Calculated properties

When N_{O}-N_{O} in alpha-aluminum oxide (R-3c, No. 167) (charge +2, spin 1, about C1 symmetry, nucleus: Al with 5 O at 1.79 to 1.98 Å and 1 N at 2.25 Å, 2.25 Å from the atom with the most spin) is calculated with PBEsol on HSE06 geometries (remark: the isotropic part lacks core polarization), the ²⁷Al Fermi contact coupling A_iso is 12.2 MHz and the ²⁷Al anisotropic hyperfine constant b (A∥ = a + 2b) is 2.62 MHz.